Calculated properties

HSE06 on r²SCAN geometries predicts that an O atom (bonded to 2 In and 2 Ga; 3.89 Å from the defect) at interstitial H (charge -1; as a hydroxyl; nearest metals In at 2.6 Å, In at 2.7 Å, Ga at 2.9 Å, Ga at 3.0 Å and Ga at 3.2 Å) in amorphous In-Ga oxide (In:Ga = 1:2) (remark: such values missed their lab check; a learned potential made the glass; metals trap two of the electrons, and in HSE06 such forms are almost never as stable as charge +1; includes a lasting rearrangement of the glass) has a quadrupole coupling C_Q of ¹⁷O of -2.71 MHz.
PBEsol + a wind-force scattering model gives the jump of one host Si atom into a neighboring Si vacancy in YSi (Cmcm) (2.5 Å jump with fractional vector 0, -0.15, -0.5) (remark: the same calculation in r2SCAN missed its lab check; not relaxed in its magnetic state; its sign is often wrong in transition metals) an electron-wind coefficient K, the wind's effective charge times the resistivity (negative if pushed along the electron flow) (current along the jump) of 82 μΩ cm.
r²SCAN+rVV10 predicts that Si2H6 on O-terminated TiN(111), with a full O layer occupying the next N layer's sites (coverage 1.08 per nm², intact) (remark: an idealized termination; at best metastable, as a reacted form is lower in r2SCAN+rVV10) has a work function change on adsorption of 0.02 eV.
r²SCAN+rVV10 gives a-Si3N4 with mixed NH2/NH termination (restructured, 3.4 NH2 groups/nm² exchanged for Br) (1.16 nm² cell) (remark: a rebuilt layer, which a real surface needn't reach; one patch of a glass that a learned potential made) a highest occupied level of the slab's upper half (relative to vacuum) of -6.18 eV and a lowest unoccupied level of the slab's upper half (relative to vacuum) of -1.88 eV.